DFT results

Formula; System; Method; Remark; Substrate work function before coating [eV]
bare (111)-oriented aluminum surface; ordered monolayer of the alkyne C8H6 (R-C≡CH → RCC* + ½ H2, R = phenyl), 3.63 molecules per nm², 1 per cell; BEEF-vdW on rev-vdW-DF2 geometries; not checked against measurements; 4.29
bare (0001)-oriented titanium surface; ordered monolayer of the thiol C18H38S (R-SH → RS* + ½ H2, R = octadecyl), 5.39 molecules per nm², 2 per cell; optB88-vdW on rev-vdW-DF2 geometries; "not checked against measurements; r2SCAN+rVV10's magnetism here may be an artefact; noisy by about 0.05 eV"; 4.58